First-principles data

## monoclinic (P21/c) Hf0.5Zr0.5O2 with Ba on 6.25% of the cation sites and compensating vacancies on 3.12% of the O sites, stress-free, one quasi-random Hf15Zr15Ba2O62 cell
r2SCAN+rVV10 results
average Born effective charge of Ba: 2.88 e
average Born effective charge of Hf: 5.15 e
average Born effective charge of Zr: 5.20 e
average Born effective charge of O: -2.60 e

## clean TiN(100), inhibitor layer of acetic acid (bound by AcOH → C2H3O2* + ½ H2), 1.78 nm² cell
RPBE//r2SCAN+rVV10 results
remark: r2SCAN+rVV10 missed its lab check on layers' densities and losses
saturation coverage, until sites run out or further molecules gain over 1.5 eV less than the first: 5.6 molecules per nm²